The Sc_Al–Va_N pair in wurtzite aluminium nitride [P63mc, No. 186] (charge +2, spin 1/2, about Cs symmetry, nucleus: Al with 4 N at 1.86 to 1.91 Å, 6.17 Å from the atom with the most spin, mean of 2 alike) was studied in PBEsol on HSE06 geometries, where its ²⁷Al C_Q equals -3.41 MHz and its spin-up minus spin-down electron count in the atom's Voronoi cell equals 0.003 electrons.